First-principles data

C14H12N2O4 (space group P-1) (+1.6% biaxial strain in the (001) plane) was studied in HSE06+D3, where its total energy per atom referenced to zero strain equals 0.012 meV atom⁻¹ and its average in-plane stress (tensile positive) equals 0.102 GPa.
Within DFT-HSE06, rhombohedral Ba2BiBr (space group R-3m, #166) ((0001)-plane biaxial strain: -3%, cell clamped out of plane) (remark: doubtful: two programs disagree under PBEsol) is found to have a total energy per atom referenced to zero strain of 14.70 meV atom⁻¹.
hexagonal lithium antimonide (space group P63/mmc, #194) ((0001)-plane biaxial strain: +2.4%) was studied in DFT-PBEsol, where its total energy per atom referenced to zero strain equals 5.468 meV atom⁻¹ and its average in-plane stress (tensile positive) equals 1.976 GPa.
Within PET-OMAD-S+D3(BJ) (machine-learned potential), trigonal K3BiAs6Se12 (space group P-3, #147) (-1% axial strain in the [1-100] direction) is found to have a total energy per atom referenced to zero strain of 0.355 meV atom⁻¹ and a uniaxial stress σ (positive in tension) of -0.447 GPa.